At the PET-OMat-S (machine-learned potential) level, Br substituting for Se (6-fold site) in a sheet of Bi2Sb2As2Se2Te7 (1 in 4) shows a substitutional energy of -0.5 eV. At the optB88-vdW level, P(S) (site 1 of 3) in MoTaS₃Se (space group No. 156) (1 out of 12) shows a mean density of states in a window of roughly ±0.4 eV centred on EF of 0.372 states/eV per atom. At the GGA-PBEsol level, the (0001) facet of ilmenite TiNiO₃ (4.5 Å thick layer) shows a nearest-neighbor distance averaged over all atoms of 1.815 Å, a slab thickness d between the centres of the outermost atoms of 3.269 Å and a closest atom–atom distance of 1.766 Å. According to SevenNet-0 (machine-learned potential), a neutral O vacancy (4-fold site) in Hf3NbO8 (space group I-42m) (24-atom cell, from the pure elements) has a formation energy of 5.1 eV. According to PET-MAD-S 1.6 (machine-learned potential), the (1 0 0) facet of Ru₂YSi₂ (space group No. 139) (6.2 Å thick layer) has a surface formation energy of 2.4 J m⁻². At the MACE-MPA-0 (machine-learned potential) level, Al₃NiPt (space group No. 156) (remark: without LO-TO splitting) shows a highest Γ-point phonon frequency of 356 1/cm. At the GGA-PBE level, SnGeSi₄O₁₂ (space group No. 5) shows a mixing energy relative to GeSi₂O₆ and SnSi₂O₆ in the C2 structure of 3.446 meV/atom. At the GGA-PBEsol level, Vac(Cs)⁰ (site 2 of 2) in ordered CsMgBr₁.₅I₁.₅ (space group No. 187) (supercell size: 30 atoms) (remark: doubtful: the moment doesn't fit the electron count, so bands are partly filled on this k-mesh) shows a total magnetization of the cell of 0.627 μ_B and a largest local magnetic moment (spin contribution) of 0.047 μ_B.